Q: What does r²SCAN give for aluminum arsenide (AlAs) (F-43m) (under a constant hydrostatic pressure of 8 GPa, in shear on (111) along [11-2], other stresses relaxed, stress and strain counted from the hydrostatic state)?
A: The enthalpy of deformation (21% strain in shear) is 74.2 meV per atom, the enthalpy of deformation (24.5% strain in shear) is 95.7 meV per atom, the enthalpy of deformation (28% strain in shear) is 118.4 meV per atom, the enthalpy of deformation (31.5% strain in shear) is 141.7 meV per atom, the enthalpy of deformation (35% strain in shear) is 165.2 meV per atom and the enthalpy of deformation (38.5% strain in shear) is 188.3 meV per atom.

Q: What does GGA-PBEsol give for Co (P63/mmc) (under a constant hydrostatic pressure of 8 GPa, in tension along [0001], other stresses relaxed, stress and strain counted from the hydrostatic state)?
A: The deformation enthalpy at 1% elongation is 1.5 meV per atom, the deformation enthalpy at 2.5% elongation is 8.7 meV per atom, the deformation enthalpy at 5% elongation is 32.7 meV per atom, the deformation enthalpy at 7.5% elongation is 69.1 meV per atom and the deformation enthalpy at 10% elongation is 115.7 meV per atom.

Task: estimate the r²SCAN result for the Al-Sc compound Al3Sc (Pm-3m) (L12 structure, under a constant hydrostatic pressure of 4 GPa, in tension along [100], other stresses relaxed, stress and strain counted from the hydrostatic state) (remark: past the first instability in r2SCAN).
Answer: deformation enthalpy at 15% elongation 177.4 meV per atom, deformation enthalpy at 17.5% elongation 224.2 meV per atom, deformation enthalpy at 20% elongation 273.2 meV per atom, deformation enthalpy at 22.5% elongation 324.7 meV per atom, deformation enthalpy at 25% elongation 378.1 meV per atom and deformation enthalpy at 27.5% elongation 432.6 meV per atom

Q: What does r²SCAN give for the Pt-Al compound PtAl2 (Fm-3m) (fluorite-type structure, under a constant hydrostatic pressure of 8 GPa, in shear on (001) along [110], other stresses relaxed, stress and strain counted from the hydrostatic state) (remark: past the first instability in r2SCAN)?
A: The enthalpy of deformation (30.5% strain in shear) is 173.2 meV per atom, the enthalpy of deformation (31.5% strain in shear) is 182.3 meV per atom and the enthalpy of deformation (32.4% strain in shear) is 190.3 meV per atom.

Q: What does r²SCAN give for RuSi (Pm-3m) (under a constant hydrostatic pressure of 8 GPa, in tension along [100], other stresses relaxed, stress and strain counted from the hydrostatic state) (remark: past the first instability in r2SCAN)?
A: The deformation enthalpy at 10% elongation is 145.3 meV per atom, the deformation enthalpy at 10.9% elongation is 165.7 meV per atom, the deformation enthalpy at 12.5% elongation is 201.7 meV per atom and the deformation enthalpy at 15% elongation is 254.6 meV per atom.

Task: estimate the r²SCAN result for InAs (F-43m) (under a constant hydrostatic tension of 2 GPa, in tension along [100], other stresses relaxed, stress and strain counted from the hydrostatic state).
Answer: deformation enthalpy at 1% elongation 0.5 meV per atom, deformation enthalpy at 2.5% elongation 2.9 meV per atom, deformation enthalpy at 5% elongation 12.0 meV per atom, deformation enthalpy at 7.5% elongation 27.2 meV per atom, deformation enthalpy at 10% elongation 48.8 meV per atom and deformation enthalpy at 12.5% elongation 76.5 meV per atom